Calculated properties

O2/Os(0001) (strain ε = -1%, θ_O = 3/4 ML) by r²SCAN -> E_a for O2 dissociation 0.72 eV, O2 dissociative chemisorption energy -2.60 eV, work function of the surface before the arrival of O2 6.06 eV
O2 on Re(0001) at -3% strain, with oxygen at 1/2 ML by PET-MAD (a learned potential) -> E_a for O2 dissociation 0.00 eV, O2 dissociative chemisorption energy -7.82 eV